Calculated properties

compound; space group; case; method; remark; result
a-InGaZnO (In:Ga:Zn = 4:2:3); -; H on metal at interstitial H (charge -1); r2SCAN meta-GGA; "such values missed their lab check, which had only other elements; a learned potential made the glass; some sites include a lasting rearrangement of the glass; most sites probably have a lower form"; "²H nuclear quadrupole coupling constant C_Q (mean absolute value, 24 sites) 0.056 MHz; ²H quadrupole coupling e²qQ/h (C_Q), smallest magnitude among 24 sites 0.033 MHz; ²H C_Q magnitude (max. of 24 sites) 0.074 MHz; variability (1 SD) in the magnitude of the ²H QCC (C_Q) across 24 sites 0.012 MHz; ²H NQCC magnitude abs(C_Q), averaged over the 6 sites where it is bonded to 1 In and 1 Zn 0.064 MHz"
Zr_i in amorphous Ru70Ta30; -; inserted into the largest voids, then relaxed, average over sites; RPBE on r2SCAN geometries; "not checked against measurements; a learned potential made the glass"; "incorporation energy with respect to bulk Zr -0.50 eV; E_sol at the TS of the minimum-barrier hop (vs. bulk Zr) 1.40 eV"
CF4(ads) → CF3(ads) + F(ads) on the Ir(100) surface; -; -; harmonic transition-state theory on optB88-vdW//rev-vdW-DF2; the same calculation in rev-vdW-DF2 missed its lab check on barriers; "base-10 logarithm of the forward reaction rate constant in s⁻¹ at 200 °C -6.1; base-10 logarithm of the forward reaction rate constant in s⁻¹ at 300 °C -2.7; base-10 logarithm of the forward reaction rate constant in s⁻¹ at 400 °C -0.3; log10(k_rev/s⁻¹) at 300 °C, per site at unit coverages -6.7; log10 of the reaction probability per gas-surface collision at 300 °C -15.6"
Al1 Mo3; Pm-3n, No. 223; free-standing 0.61 nm thick (110) film, slab of 7 atomic planes cleaved to leave Mo 0.87 Å above the underlying Al plane on each face, conduction along [1-10] at 300 K; RPBE on rescaled r2SCAN geometries; "not checked against measurements; functionals differ widely on its moments"; "width-normalized ballistic conductance at ΔEF = -0.2 eV 3.76 G₀/nm; width-normalized ballistic conductance at ΔEF = -0.1 eV 4.06 G₀/nm; width-normalized ballistic conductance at ΔEF = +0.1 eV 4.21 G₀/nm; width-normalized ballistic conductance at ΔEF = +0.2 eV 3.49 G₀/nm"
gaseous MoCpH2; -; name: (cyclopentadienyl)dihydridomolybdenum; binary-encounter-Bethe (BEB) theory on G0W0 levels//ωB97X-D3(BJ); not checked against measurements; "maximum of the total ionization cross section σ_ion(E) for electron collisions 18.7 Å²; electron energy at the ionization cross section maximum 68 eV"
(101) facet of SiO2 (α-cristobalite) terminated by NH2 at an areal density of 4.9 nm⁻²; -; band of the free N-H stretch of weakly hydrogen-bonded NH2 bonded to Hf and Si (one mode per cell) at the reacting site after the step N-H* + HfCl4 → N-HfCl3* + HCl, A_cell = 1.6 nm²; DFT (PBEsol); "not checked against measurements; one of several forms of this termination; the product may have lower forms"; surface-normal component of the infrared intensity per cell 11 km/mol
the reaction Rh(hfac)* + H* → Rh* + Hhfac* on Rh(100); -; Hhfac: hexafluoroacetylacetone (enol), hfac: hexafluoroacetylacetonate; r2SCAN+rVV10//rev-vdW-DF2; "this method puts whole depositions too far uphill; a bond is so stretched that an adsorbate may be little more than its pieces"; ΔE_rxn (species adsorbed separately) 0.04 eV
zincblende SiGe; -; Co_i, an ordered alloy, charge 0, spin 3/2, about Td symmetry, nucleus: Ge with 4 Si at 2.40 to 2.41 Å, 4.86 Å from the atom with the most spin, mean of 4 alike; DD-PBE0 on HSE06 geometries; -; spin density integrated over the atom's Voronoi cell 0.016 electrons
α-Al2O3 (0001) (hydroxylated, bridging OH: 15.3 nm⁻²); -; Ta atom (bonded to 4 N, and to O of the surface) of intact adsorbed Ta(NtBu)(NMe2)3, adsorbed at an areal density of 0.73/nm²; r2SCAN ΔSCF on r2SCAN+rVV10 geometries; "its lab check passed, but had no case like this; its calibration, in a metal, may not carry over; less sure for a transition metal in a compound"; Ta 4f7/2 binding energy (referenced to the vacuum level of the adsorbate-free surface, calibrated to one measured line) 28.52 eV
the reaction SiHCl3* → SiHCl2* + Cl* on Si-terminated tetragonal MoSi2(112) precovered with 8.1 Cl per nm²; -; 1.24 nm² cell; harmonic transition-state theory on r2SCAN+rVV10//rev-vdW-DF2; "the same calculation in rev-vdW-DF2 missed its lab check on clean surfaces' barriers; the surface itself rearranges; the layer has a lower arrangement that the search missed; the layer rearranges into a higher form than its reference, and a lower one may exist; may include a further rebuilding of the surface"; "base-10 logarithm of the forward reaction rate constant in s⁻¹ at 200 °C -20.0; base-10 logarithm of the forward reaction rate constant in s⁻¹ at 300 °C -14.5; base-10 logarithm of the forward reaction rate constant in s⁻¹ at 400 °C -10.6"
palladium monosilicide; Pnma, No. 62; free-standing 0.45 nm diameter [100] nanowire, 6 atoms/cell, cell formula Pd3Si3; r2SCAN meta-GGA; -; "N_broken/N_bulk for bonds no longer than 2.93 Å in the ideal cut 52 %; fraction of atoms with CN < CN_bulk in the ideal bulk-truncated structure 100 %"
breaking of the Si–O bond in the SiO2 model compound Si(OH)F2-OSiH3 by HF combined with H3PO4 under aqueous conditions; -; reactants plus 3 explicit H2O, preformed etchant complex conc. 1 M, associative mechanism; ωB97M-V/C-PCM//B3LYP-D4; "this method missed its lab check; the change with temperature is unreliable"; "log10 of the Eyring rate constant per bond (s⁻¹) at 80 °C and 1 M preassociated etchant 2.7; log10 of the Eyring rate constant per bond (s⁻¹) at 160 °C and 1 M preassociated etchant 2.6"
clean AlN(10-10) slab; -; "N atom (in H3N2; bonded to 2 H and N, and to Al of the surface; donating an H bond to N) of the adsorbed product of the step N2H4 → NHNH2* + H* (N2H4 dissociates at a bond to H), adsorbed at an areal density of 1.08/nm²"; r2SCAN+rVV10; the product may have lower forms; "shortest N–H bond length 1.02 angstrom; longest N–H bond length 1.03 angstrom; d_N-N 1.47 angstrom; length of the N-Al bond to the substrate 2.02 angstrom; H-bond distance between its own H and the accepting N atom 2.26 angstrom; height h above the top non-H atom of the adsorbate-free slab 1.7 angstrom"
acetic acid adsorbed on GaAs(100)-(2×2), ending in As-S pairs; -; molecularly adsorbed at 0.78 per nm²; HSE06-D3//r2SCAN+rVV10; not checked against measurements; binding energy to the surface (negative if bound) -0.76 eV
Al(C5H7O2) adsorbed on Pt(111); -; acac: acetylacetonate; rev-vdW-DF2; -; "nearest-neighbour Al_ads–Pt_surf distance 2.41 angstrom; longest C-C bond length in the adsorbate 1.49 angstrom; largest Al-O bond length inside the adsorbate 1.82 angstrom; C-O bond length of the adsorbed species 1.30 angstrom"
(001) surface of anatase TiO2, initially clean, following adsorption of 7.0 HCl nm⁻²; -; reaction HCl(g) → HCl(surface, split or whole), A = 1.28 nm² per surface cell; HSE06//r2SCAN+rVV10; "not checked against measurements; a rebuilt layer, which a real surface needn't reach; the starting surface has a lower form"; "average reaction energy from zero to this coverage -1.04 eV; avg. reaction energy, initial coverage 5.5 nm⁻², final coverage as stated -0.20 eV"
vapor-phase conversion of WH2Br3 and BH3 into WH3Br2 and BH2Br by exchange of ligands; -; -; collision-limit rate theory on r2SCAN-D4//ωB97X-D3(BJ); "not checked against measurements; no saddle was found, and the real rate may be far lower; strong spin-orbit coupling is left out"; "log10 of an upper bound on the high-pressure-limit rate coefficient in cm³ molecule⁻¹ s⁻¹ at 100 °C -12.9; log10 of an upper bound on the high-pressure-limit rate coefficient in cm³ molecule⁻¹ s⁻¹ at 200 °C -11.9; log10 of an upper bound on the high-pressure-limit rate coefficient in cm³ molecule⁻¹ s⁻¹ at 300 °C -11.3; log10 of an upper bound on the high-pressure-limit rate coefficient in cm³ molecule⁻¹ s⁻¹ at 400 °C -10.8"
enol tautomer of acetylacetone on pristine TiC(100); -; molecularly adsorbed at 0.82 per nm²; vdW-DF2; "the same calculation in r2SCAN+rVV10 missed its lab check; a bond of the surface opens"; binding energy to the surface (negative if bound) -0.93 eV
beta-Ga2O3; C2/m; Li on Ga's site next to a vacancy of O, on the O site with 3 Ga neighbours at a mean 1.91 Å and the Ga site with 6 O neighbours at a mean 2.00 Å, net spin 1 μB at charge -1 and 0 μB at charge -2, in a metastable form at charge -2; HSE06 hybrid DFT; "one charge is never the lowest (negative U); the host also self-traps holes; such energies were too low in their lab check"; vertical emission energy for radiative capture of a hole by the defect in charge state -2 1.65 eV
amorphous In-Zn oxide (In:Zn = 2:1); -; "O atom (neighbours In at 2.14 Å (which has 5 O), In at 2.19 Å (5 O), In at 2.31 Å (4 O), In at 2.54 Å (6 O); 2.1 Å from the defect) at an O vacancy (charge 0; the missing O was bonded to 3 In; nearest metals In at 1.9 Å, In at 2.0 Å, In at 2.5 Å, Zn at 3.0 Å and Zn at 3.1 Å), 1 eV broadening, energy scale calibrated to ZnO's measured peak"; LAK with a full core hole on r2SCAN geometries; "not checked against measurements; a learned potential made the glass"; "cross section at the 1st of 3 maxima in the O K-edge NEXAFS spectrum 0.96 Mb; O K-edge absorption cross section at the 2nd of 3 peaks 0.65 Mb; O K-edge absorption cross section at the 3rd of 3 peaks 0.41 Mb"
cubic Y2O3; Ia-3; F on O's site next to Hf on Y's site, charge -2, spin 1, on the Y site with 6 O at a mean 2.28 Å, about C1 symmetry, nucleus: Y with 5 O at 2.26 to 2.34 Å and 1 F at 2.32 Å, 3.69 Å from the atom with the most spin; DD-PBE0 on HSE06 geometries; "hardly checked against measurements for such a metal; the orbital term is left out, and may be large; the isotropic part lacks core polarization"; "isotropic HFCC of ⁸⁹Y -10.7 MHz; A_dip(⁸⁹Y) (A∥ = A_iso + 2A_dip) -0.81 MHz"
Si(100)-(2×1), with one H on each dimer atom; -; "etch step F2(g) → F (on a further Si and a further Si) + F (on the site's own Si), with the surface's Si-Si parted (the first reaction of F2 near the Si-Si dimer bond of (*Si)2(*SiH)SiH; biaxially strained by +2%), 1.23 nm² cell"; RPBE//r2SCAN+rVV10; not checked against measurements; reaction energy from separated reactants to product -5.05 eV
hydroxylated m-HfO2(-111) with 2.3 terminal and 2.3 bridging OH groups per nm²; -; "band of the bend of OH bonded to two Hf (mixed with the motion of the slab's own bonds; the 5th highest in wavenumber of 5 such; one mode per cell) at the reacting site before the step O-H* + RuCp2 → O-Ru(C5H5)* + CpH, A_cell = 1.3 nm²"; rev-vdW-DF2; not checked against measurements; surface-normal component of the infrared intensity per cell 21 km/mol
the aqueous oxidation of the Ge-Si bond of Ge(SiH3)F2-SiH3 (a cluster model of SiGe) by HO2⁻; -; 3 further explicit waters, etchant at 1 mol/L, multistep oxidation; ωB97M-V/SMD//B3LYP-D4; "this method missed its lab check; rough, as its top isn't a saddle; ωB97M-V's barriers for Ge and SiGe are far above those from measured etch rates"; "gas-phase electronic energy component of the Gibbs free energy of activation at 25 °C 76.4 kJ mol⁻¹; continuum solvation contribution to ΔG‡ at 25 °C -6.0 kJ mol⁻¹; ZPE contribution to ΔG‡ at 25 °C -10.8 kJ mol⁻¹; thermal enthalpy contribution to the Gibbs free energy of activation at 25 °C 3.5 kJ mol⁻¹; activation entropy term −TΔS‡ at 25 °C -8.8 kJ mol⁻¹"